Computed values

hybrid DFT (HSE06) gives BaP2 (Pc) a calculated E_gap of 1.12 eV.
hybrid DFT (HSE06) gives orthorhombic K1 P3 Rb1 (Fmmm) a calculated E_gap of 1.31 eV.
hybrid DFT (HSE06) gives C9H10N4S2 (P-1) a calculated E_gap of 4.21 eV.
hybrid DFT (HSE06) gives rhombohedral Ag1 Bi2 S3 Te1 (R-3m) a calculated E_gap of 0.00 eV.
DFT (r2SCAN) predicts that trigonal C1 Hf3 P2 (P-3m1) has a calculated E_gap of 0.00 eV.
hybrid DFT (HSE06) predicts that BaPbHgO2Br2 (Cm) has a calculated E_gap of 3.86 eV.
DFT (r2SCAN) gives tetragonal Pt6 Sb1 Sn1 (P4/mmm) a calculated E_gap of 0.00 eV.
hybrid DFT (HSE06) gives orthorhombic Ag2 Ca1 Ge1 (Cmc2_1) a calculated E_gap of 0.00 eV.
DFT (r2SCAN) gives tetragonal Fe1 Rh1 Ti2 (P4/mmm) a calculated E_gap of 0.00 eV.
hybrid DFT (HSE06) predicts that monoclinic Cu1 P1 S3 Tl1 (P2_1/c) has a calculated E_gap of 3.04 eV.
DFT (r2SCAN) gives cubic C1 Hf1 N3 Ti3 (Pm-3m) a calculated E_gap of 0.00 eV.
hybrid DFT (HSE06) gives tetragonal N2 Sr1 Zr1 (P4/nmm) a calculated E_gap of 2.31 eV.
hybrid DFT (HSE06) predicts that monoclinic Al1 Cs1 Li1 Sb2 (C2/m) has a calculated E_gap of 0.00 eV.
hybrid DFT (HSE06) gives monoclinic Br6 Nb1 Rb1 Tl1 (C2/c) a calculated E_gap of 1.34 eV.
hybrid DFT (HSE06) predicts that YScHf2N4 (Imma) has a calculated E_gap of 0.00 eV.
DFT (r2SCAN) gives ω-niobium a calculated E_gap of 0.00 eV. When Nb (Im-3m) is measured, the band gap is 0 eV (a metal, no gap).